Simulation summary

Crystal  Symmetry  Functional  r2SCAN gap without SOC [eV]
K3HCl2  Immm  r²SCAN  4.61